First-principles data

zero-bias junction of w-Zn0.67Mg0.33O(0001) with C-terminated TaC(111) on both sides, film thickness: 8 cation planes, alloy order: zigzag minority-cation chains, electrodes: rock-salt TaC strained to the film, interfaces: abrupt, single domain, plane order: tail to head of P by r2SCAN+rVV10 (remark: not checked against measurements) => Fermi-level density of states of cation layer 1 0.013 per eV per cation, Fermi-level density of states of cation layer 2 0.0010 per eV per cation, Fermi-level density of states of cation layer 3 0.00013 per eV per cation, Fermi-level density of states of cation layer 4 1.6e-05 per eV per cation, Fermi-level density of states of cation layer 5 6.8e-06 per eV per cation, Fermi-level density of states of cation layer 6 4.3e-05 per eV per cation
monoclinic ZrO2 (P2_1/c, No. 14), C_i, total magnetization (μB): 1 for q = -1, 0 for q = -2, metastable minimum for q = -1 by HISS (remark: one charge is never the lowest (negative U); the host also self-traps holes; such values missed their lab check) => full width at half maximum of the emission band at 0 K for hole capture at charge -2 0.57 eV